With PBE, we obtain for CoAs2P2 (P21/c) a formation energy from the elements of -0.15 eV/atom.
Calculations on Sc2InAlO6 (P-6m2) with PBEsol yield a cell volume per atom of 11.6 Å^3/atom.